formula	functional	remark	energy of substitutional O above the most favourable O configuration there [eV]	energy of interstitial O above the most favourable O configuration there [eV]
O diffusion in bulk W	PBEsol	the same calculation in r2SCAN missed its lab check	0.25	0.00
O diffusion along the Σ13 (510)[001] symmetric tilt grain boundary in fcc Cu	r²SCAN	this method missed its lab check	0.23	0.00